Calculated properties

Task: estimate the vdW-DF-cx result for the (110) ZnRu2Ge surface in #123 (6.3 Å film) (remark: doubtful: it includes the strain energy of another functional's geometry).
Answer: surface formation energy 2.0 J m⁻²

Task: estimate the DFT-PBE result for the (100) surface of LaPdGa3 in I-4m2 (8.5 Å film) (remark: doubtful: it includes the strain energy of another functional's geometry).
Answer: surface formation energy 1.1 J m⁻²

Q: What does DFT-r2SCAN give for the (001) B20 CrSi surface (9.1 Å film) (remark: doubtful: it includes the strain energy of another functional's geometry)?
A: The surface formation energy is 2.3 J m⁻².

Task: estimate the EAM (force field) result for the (110) B2 W0.5Mo0.5 surface in #221 (13.3 Å film).
Answer: surface formation energy 2.4 J m⁻²

Q: What does MACE-MPA-0+D3(BJ) (machine-learned potential) give for the (110) half-Heusler SnAuSc surface in #216 (6.9 Å film)?
A: The surface formation energy is 1.5 J m⁻².

Task: estimate the DFT-PBE result for the (11-20) WC-type MoP surface (6.5 Å film).
Answer: surface formation energy 2.3 J m⁻²

Task: estimate the DFT-PBE result for the (010) surface of SrZrAl2Ge2 in Imm2 (6.4 Å film).
Answer: surface formation energy 0.8 J m⁻²

Task: estimate the DFT-PBE result for the (11-20) surface of HfZrNbN3 in P3m1 (8.0 Å film).
Answer: surface formation energy 2.4 J m⁻²